We ran r2SCAN meta-GGA on tetragonal La₂Pt₄AuSi₃ (space group No. 115) and found that its L* is 73, its a* (CIELAB colour) is 4, its yellowness (b*) is -2 and its CIELAB chroma is 5.
We ran r2SCAN meta-GGA on triclinic Cs₂Li₂GeO₄ (space group No. 2) and found that its occupation n_5p per Cs atom is 5.9, its occupied Cs 5p band centre relative to the VBM is -7.24 eV, its occupation n_4s per Ge atom is 0.6, its occupied Ge 4s band centre relative to the VBM is -5.78 eV, its occupation n_4p per Ge atom is 1.0 and its occupied Ge 4p band centre relative to the VBM is -2.97 eV.
We ran r²SCAN with spin–orbit coupling on AgSnAsS4 (space group Imma) and found that its SOC-induced valence-band spin splitting is 0.00 meV, its coefficient α of the SOC-induced valence-band spin splitting is 0.00 eV Å, its CB spin splitting is 0.00 meV and its CB spin-splitting coefficient α is 0.00 eV Å.
We ran r2SCAN meta-GGA on tetragonal YTaCo (space group No. 129) and found that its worst-axis resistivity scaling figure of merit ρ0 × λ is 21.9 ×10⁻¹⁶ Ω m².
When monoclinic LiIn₂GaI₄ (space group No. 10) is calculated with r²SCAN+rVV10, the energy separation ΔE to the next valence band is 1.93 eV.
We ran r2SCAN meta-GGA on PdCuZn6 (space group C2/m) and found that its imaginary part of the interband dielectric function at 3 eV is 13 and its imaginary part of the interband dielectric function at 5 eV is 5.4.
We ran r²SCAN+rVV10 on monoclinic C₁₂H₁₂CaN₂O₈ (space group No. 14) and found that its shear elastic modulus is 10.6 GPa, its tensile modulus is 27.4 GPa, its Poisson's ratio is 0.29, its calculated density is 1.75 g/cc, its bulk modulus −V(∂P/∂V) is 20.2 GPa and its A^U is 2.3.
We ran r2SCAN meta-GGA on BaYMgNbO6 (space group P1) and found that its shear elastic modulus is 75.8 GPa, its tensile modulus is 193 GPa, its Poisson's ratio is 0.27, its calculated density is 5.70 g/cc, its bulk modulus −V(∂P/∂V) is 139 GPa and its A^U is 0.28.